compound  symmetry  case  functional  remark  result
3R graphite (C)  -  substitutional lithium atom (Li_C), substitution level 1/64  PBEsol+SOC  doubtful: the moment doesn't fit the electron count, so bands are partly filled on this k-mesh  net spin magnetisation per cell 2.397 Bohr magnetons; maximum site-projected spin moment 0.347 Bohr magnetons; maximum magnitude of the site-projected orbital moment 0.000 Bohr magnetons
sodium actinium yttrium sulfide Na2AcYS4  P2/m, #10  phosphorus incorporated on the sulfur sublattice (P_S) (next to 2 Ac, 3 Na and 1 Y), substitution level 1/16  DFT (PBEsol)  -  net spin magnetisation per cell 1 Bohr magnetons
zinc molybdenum oxide ZnMoO4  P2/c, #13  manganese incorporated on the zinc sublattice (Mn_Zn), substitution level 1/4  DFT (PBEsol)  -  net spin magnetisation per cell 5 Bohr magnetons; maximum site-projected spin moment 3.866 Bohr magnetons
spinel ZnGa2O4  -  rhenium incorporated on the gallium sublattice (Re_Ga), 25% Re doping  DFT (PBEsol)  doubtful: the moment doesn't fit the electron count, so bands are partly filled on this k-mesh  net spin magnetisation per cell 2.142 Bohr magnetons; maximum site-projected spin moment 1.275 Bohr magnetons
Hf1 O8 Si1 Ti2  P2, #3  fluorine incorporated on the oxygen sublattice (F_O) (next to 1 Si), substitution level 1/16  DFT (PBEsol)  -  net spin magnetisation per cell 1 Bohr magnetons; maximum site-projected spin moment 0.246 Bohr magnetons
Cl2 Cs2 F4 Hf1  C2/m, #12  neutral fluorine vacancy (V_F), supercell of 36 atoms  r²SCAN+D3(BJ)-ATM  -  net spin magnetisation per cell 1 Bohr magnetons
cubic pyrochlore Ca2Nb2O7  -  copper incorporated on the niobium sublattice (Cu_Nb), substitution level 1/8  r2SCAN meta-GGA  doubtful: the moment doesn't fit the electron count, so bands are partly filled on this k-mesh  net spin magnetisation per cell 0.667 Bohr magnetons; maximum site-projected spin moment 0.231 Bohr magnetons
lithium niobium iron oxide Li4NbFe3O12  P2, #3  neutral antisite iron on the lithium sublattice (Fe_Li) (site 4 of 4), supercell of 40 atoms  r²SCAN+rVV10  not the ground state  net spin magnetisation per cell 21 Bohr magnetons; maximum site-projected spin moment 3.788 Bohr magnetons